Calculations on the 102 O atoms in amorphous multicomponent oxide with In, Ga and Zn cations in a mole ratio of 4:1:1 (defect-free, quenched sample 2) with r²SCAN (remark: not checked against measurements; a learned potential made the glass) yield an average initial-state O 1s binding energy shift of the 15 atoms bonded to 3 In and 1 Zn, relative to the average over all O atoms of 0.07 eV, a mean O 1s core-level binding-energy shift in the initial-state approximation for the 21 sites bonded to 4 In, with respect to the mean of all O sites of 0.07 eV, an average initial-state O 1s binding energy shift of the 5 atoms bonded to 1 In and 2 Ga, relative to the average over all O atoms of 0.13 eV and a site-averaged initial-state O 1s core-electron binding energy (CEBE) shift in the 1 In + 1 Ga + 1 Zn coordination environment (4 sites, zero at the mean of all O) of 0.00 eV. With r²SCAN, we obtain for the 13 O atoms (those within 4 Å of the defect) at interstitial H (charge -1; as H on metal; nearest metals In at 1.9 Å, In at 1.9 Å, Zn at 2.9 Å, Ga at 3.1 Å and Zn at 3.7 Å) in a-InGaZnO4 obtained at a quenching rate of 270 K ps⁻¹ (remark: not checked against measurements; a learned potential made the glass; usually not the lowest form at this charge; without the cell's charged background, about 0.2 eV higher per unit of positive charge) an average O 1s XPS binding-energy shift (initial-state approximation, referenced to the same atoms without the defect) of -0.16 eV.